Computed values

compound & space group & case & functional & result \\
\hline
Au2Zn & P-3m1 & - & DFT-r2SCAN & ΔHf -0.12 eV per atom \\
TmCu3I6 & P-31m & - & r2SCANh & V/N 34.0 A^3/atom \\
AgSi2P3 & Cmc21 & H interstitial defect & the study of a defect (r2SCAN+rVV10, against HSE06's band edges) & ΔHf of the defect at EF = E_VBM + Eg/2 in its most favorable growth limit 1.20 eV \\
BaCu2GeSe2S2 & Ama2 & - & DFT-r2SCAN & V/N 23.7 A^3/atom \\
SnBiSb2 & R3m & - & r2SCAN+rVV10 & V/N 31.2 A^3/atom \\
Ba16LaCu7TaTe7O48 & P2/m & - & r2SCAN+U & bulk elastic modulus 121 GPa \\
Sc6C4O & C2/m & - & DFT-r2SCAN & net spin moment 0.00 μB per atom \\
Ca3Mg21Mn4O32 & Cmmm & - & DFT-HSE06 & net spin moment 0.00 μB per atom \\
Ti8Ga4Ge12H & Cm & no spin & DFT-r2SCAN & ΔHf -0.40 eV per atom \\
La3Y2Ga3O12 & Ia-3d & - & DFT-HSE06 & calculated direct gap Eg^dir 4.79 eV \\
Ge2SiO6 & P42/mnm & - & HSEsol & calculated direct gap Eg^dir 5.04 eV; mass per unit volume 5.79 g/cm³; formation energy ΔEcp relative to the most competing phases 43 meV/atom \\
Pb2HfO4 & P42/mbc & - & DFT-HSE06 & calculated direct gap Eg^dir 3.34 eV \\
Nb13Co11Ge12 & Pm & compare: mixture & PBEsol against the same mixture relaxed again & formation energy with respect to competing phases (PBEsol) 73 meV/atom \\
YHf2O5Cl (100) & P21/c & - & r2SCAN+rVV10 & E_vac − E_VBM 6.65 eV \\
GdLuAcO3N & Pnma & - & DFT-HSE06 & calculated direct gap Eg^dir 2.52 eV; calculated Eg^SOC 2.50 eV \\
Lu2Cu2O2(OH)SeS & R-3m & - & r2SCAN+D4 & ΔHf -2.07 eV per atom \\
Sr4Cd2As2Se3 & P63/mmc & - & r2SCAN+rVV10 & V/N 28.3 A^3/atom \\
Ba6In2O9 & I4/m & - & r2SCAN, averaged at 300 K, over all directions & average hole effective mass 3.21 mₑ \\
HfTiV4Mo2O20 & P1 & - & DFT-r2SCAN & net spin moment 0.00 μB per atom \\
Cs2NiTe2 & Cmmm & - & r2SCAN+rVV10 & mass per unit volume 5.46 g/cm³; formation energy ΔEcp relative to the most competing phases 36 meV/atom; E_coh per atom 3.13 eV per atom \\
RbBa7Sc4Nb4O24 (210) & P-43m & - & DFT-r2SCAN & surface energy per unit area 1.31 J m⁻² \\
ZnMoN2 & P63/mmc & (0001) surface & DFT-r2SCAN & surface energy per unit area 1.70 J m⁻² \\
Fe9Ni8Te4 & P4/m & - & DFT-r2SCAN & modulus of rigidity 37 GPa; Young's modulus 97 GPa \\
TiWBi & P4/nmm & - & DFT-r2SCAN & modulus of rigidity 22 GPa; Young's modulus 59 GPa \\